Calculated properties

Within RPBE//rev-vdW-DF2, the reaction Ru(C2H5)Cp(CO)2* → Ru(C2H4)Cp(CO)2* + H* on Ru(0001) precovered with 5.0 O per nm² (1.59 nm² cell) (remark: the reactant is unbound in this method, so this means little) is found to have a transition-state energy relative to the adsorbed reactant of 1.17 eV.